PuCsGeTe3 (#11) by r²SCAN+rVV10 → b-axis hole mass mh,b 0.94 m0, valence-band hole effective mass at an angle of 4° to the reciprocal axis c* 4.3 m0, mh* (4° from a) 20 m0